First-principles data

NiCrO3 (No. 161)
functional: r2SCAN+U
maximum on-site magnetic moment: 2.23 μB
magnetisation μ0M: 0.99 T
spin polarization ratio at the Fermi energy (absolute value): 100 %
ferromagnetic stabilization energy relative to the lowest competing magnetic order: 42.8 meV per magnetic atom